1. otherwise clean Ge(001)-2×1, reaction SnH2* → SnH* + H* (decomposition of an adsorbed fragment; the group's H moves to a surface Ge atom that is two bonds from its site) bridging the two atoms of one dimer (Ge and Ge), 2.56 nm² cell: r2SCAN+rVV10 product-state bond length of the newly formed H–Ge bond 1.54 Å